Simulation summary

formula, space group, case, method, result
Mg₂VO₃, No. 70, -, Boltzmann equation in r²SCAN+U, r2SCAN+U BTE mode-averaged phonon linewidth normalized by frequency at 300 K 0.64 %
MgNiPt₂O₆, No. 146, temperature: 300, Boltzmann equation in r²SCAN+U, "r2SCAN+U BTE mode-averaged phonon linewidth normalized by frequency at 300 K 0.60 %; coherence fraction κC/κL at 300 K (r2SCAN+U, BTE) 0.39 %"